r2SCAN+rVV10 predicts that Ti4Hf15C16As4 (P-3m1) has a heat of formation of -1.05 eV per atom.

r²SCAN predicts that ordered Hf0.5Ti0.5N (P6_3/mmc) has a heat of formation of -1.88 eV per atom.

r²SCAN gives Nb3RhTl4O14 (R-3m) a heat of formation of -1.80 eV per atom.

r²SCAN gives PbSnNb2S4 (P3m1) a heat of formation of -0.97 eV per atom.

r²SCAN predicts that V3Ni9Cu3Ga (P21/m) has a heat of formation of -0.18 eV per atom.

r2SCAN+rVV10 predicts that Ti4Hf2AlBiO16 (P2/c) has a heat of formation of -3.13 eV per atom.

r²SCAN gives InAs3O9 (P2_1/c) a heat of formation of -1.36 eV per atom.

r2SCAN+rVV10 predicts that CuNaTe (P6_3/mmc) has a heat of formation of -0.57 eV per atom.

r²SCAN predicts that CuAl2PN4 (I-42m) has a heat of formation of -1.01 eV per atom.

r2SCAN+rVV10 predicts that CsTeO3F (P2_1/c) has a heat of formation of -1.70 eV per atom.

LDA gives NbHf15Ge16 (Cm) a heat of formation of -0.72 eV per atom.

r2SCAN+rVV10 gives Cd6Hg26PbSe32 (P-43m) a heat of formation of -0.28 eV per atom.

r²SCAN predicts that Sn5Ag2Te7 (P-1) has a heat of formation of -0.21 eV per atom.

r2SCAN+rVV10 predicts that RbKSe2 (P-62m) has a heat of formation of -1.11 eV per atom.

r²SCAN gives Nb3Fe3Al2 (P63/mmc) a heat of formation of -0.21 eV per atom.

r²SCAN predicts that Hf4CsO7N (C2/c) has a heat of formation of -3.26 eV per atom.

r²SCAN gives Cd2Cu3Si (P4_132) a heat of formation of -0.01 eV per atom.

r2SCAN+rVV10 predicts that Ti5ZnSb3 (P63/mcm) has a heat of formation of -0.60 eV per atom.

r²SCAN predicts that TaAl3N4 (P6_3/mmc) has a heat of formation of -1.42 eV per atom.

r²SCAN gives MgSmSb (I4/mmm) a heat of formation of -0.91 eV per atom.

r2SCAN+rVV10 gives NaZr2B5 (R-3m) a heat of formation of -0.76 eV per atom.

r²SCAN predicts that Hf2CaN2 (P3m1) has a heat of formation of -1.40 eV per atom.

r2SCAN+rVV10 gives BaO6 (Ccce) a heat of formation of -0.78 eV per atom.

r²SCAN predicts that Dy3O4I (P4/mmm) has a heat of formation of -3.47 eV per atom.

HSEsol predicts that Mg5Cd24SnSe30 (P1) has a heat of formation of -0.81 eV per atom.

r²SCAN gives Cs4NiAs2 (R-3m) a heat of formation of -0.44 eV per atom.

r²SCAN gives Nb2ScC2 (R-3m) a heat of formation of -0.66 eV per atom.

r2SCAN+U predicts that Ta4Mn4Cu2O15 (R-3c) has a heat of formation of -2.43 eV per atom.

r2SCAN+rVV10 gives MoSn2O7 (P2_1/c) a heat of formation of -1.98 eV per atom.

r²SCAN gives Cu4LiO8 (C2/m) a heat of formation of -0.52 eV per atom.

As measured, B2O3 (hexagonal, P3121) has a formation enthalpy of -1273.5 kJ/mol (298 K). r²SCAN predicts that B2O3 (P-6) has a heat of formation of -2.50 eV per atom.

r²SCAN gives W4Sc2SrSb (Cmcm) a heat of formation of -0.30 eV per atom.